Simulation summary

rhombohedral SrBiO3 (space group R3), temperature: 900, doping: 19 by r2SCAN with spin-orbit coupling -> electron conductivity effective mass at 900 K and a carrier concentration of 10¹⁹ cm⁻³ 10.05 m₀, peak thermoelectric power factor (PF) for electrons at 900 K with a constant relaxation time of 10 fs 9.7 μW/(cm K²), peak thermoelectric power factor (PF) for electrons along the most favorable axis at 900 K with a constant relaxation time of 10 fs 10.4 μW/(cm K²), conductivity mass of holes (p = 10¹⁹ cm⁻³, T = 900 K) 18.23 m₀, peak thermoelectric power factor (PF) for holes at 900 K with a constant relaxation time of 10 fs 9.9 μW/(cm K²), best-axis power factor S²σ at optimal hole doping at 900 K for a relaxation time of 10 fs 12.2 μW/(cm K²)
tetragonal Rh5Pt4 (space group I4/mmm) by r²SCAN -> density 16.58 g cm⁻³, ΔE vs. competing phases 5 meV per atom, cohesive energy Ec 5.57 eV per atom, density of states at the Fermi energy 1.60 per eV per atom
MgZn2(AsO4)2 (space group P21/c) by Boltzmann equation in r2SCAN -> fraction of the phonon thermal conductivity carried by interband tunneling at 300 K (r2SCAN BTE) 18.22 %, κL,max/κL,min at 300 K (r2SCAN, BTE) 1.53, lattice contribution to the thermal conductivity along the least conducting axis at 300 K, calculated by solving the BTE with the r²SCAN functional 1.78 W/(m·K), r2SCAN BTE mode-averaged phonon linewidth normalized by frequency at 300 K 3.32 %, lattice thermal conductivity (κxx + κyy + κzz)/3 at 300 K (r2SCAN, BTE) 2.17 W/(m·K), isotropically averaged lattice contribution to the thermal conductivity for a crystallite size of 20 nm at 300 K (DFT, r2SCAN) 1.37 W/(m·K)
Ba2Pd3 (space group Cmce), (011) surface by r²SCAN -> work function 2.2 eV
TaNbB3 (space group Cmcm) by r²SCAN -> atomic volume 10 Å³/atom
orthorhombic FeCo5 (space group Cmmm) by r²SCAN -> spectral bandwidth of optical hyperbolicity 0.00 eV, C* (CIE L*C*h) 6, L* 83, a* -2, b* 6, minimum ħω_p over polarizations 6.83 eV
Sc2Pt (space group Pnma) by the Boltzmann equation for a metal (r2SCAN, scaled by Ziman's formula, with PBEsol's spin-orbit correction) -> electrical resistivity due to phonon scattering at 77 K in the Ziman approximation, using r2SCAN with any correction for spin-orbit interaction 31.68 uOhm cm
triclinic Bi3VO7 (space group P-1), (001) slab by r2SCAN+rVV10 -> VBM depth below vacuum 6.5 eV